First-principles data

Calculations on a vacuum-separated ZrO2 (100) slab containing 6 cation planes and constructed from the non-centrosymmetric orthorhombic structure (space group Pca2_1) (polar axis c, 1×2 cell, bare, doped with 1 Nb for Zr and 1 N for O per 51 Å² cell, dopants in the second cation layer) with r²SCAN+rVV10 (remark: not checked against measurements) yield a shortest niobium–nitrogen distance of 1.88 angstrom and a mean bond-vector change far from the dopant atoms of 0.02 angstrom.